Computed values

## Ba8PdPtP2 (C2/m)
r2SCAN meta-GGA results
remark: doubtful: the cell may not be fully relaxed
energy of mixing from Ba4PtP and Ba4PdP in the P2/m structure: -0.475 meV/atom